Calculated properties

compound	symmetry	theory	remark	formation energy [eV per atom]	observed
Zr2TaC3	P-3m1	PBEsol	-	-0.88	-
MgBeZn4Se6	P3m1	PET-OMat-S (machine-learned potential)	-	-0.78	-
Sn7Ge	I-42m	HSE06	-	0.15	-
LaCu2BiO2Se2	P4mm	r2SCAN	-	-1.47	-
MgLu2Ag	Fm-3m	OFR2	-	-0.12	-
VTiCN	P4/nmm	PBEsol	-	-1.21	-
MgHfIrGa	F-43m	TM	-	-0.56	-
TaNbTiSnS8	P-1	vdW-DF-cx	doubtful: it includes the strain energy of another functional's geometry	-1.03	-
WMoSn	I4/mmm	PBEsol	-	0.00	-
Rh4ZnGe2	P4/mmm	vdW-DF3-opt2	doubtful: it includes the strain energy of another functional's geometry	-0.46	-
FeRuB2	Imm2	HSE06	-	0.02	-
NaAgF2	R-3m	RPA@r2SCAN	-	-1.96	-
Mg2STe	R3m	PBEsol+D3	-	-1.08	-
BaAl4	I4/mmm	PBEsol	-	-0.25	formation enthalpy -28 kcal/mol, or -0.243 eV/atom (298 K)
ScTaAl4	F-43m	optB88-vdW	doubtful: it includes the strain energy of another functional's geometry	-0.35	-
Hf6TeSe3	Amm2	optB88-vdW	doubtful: it includes the strain energy of another functional's geometry	-0.88	-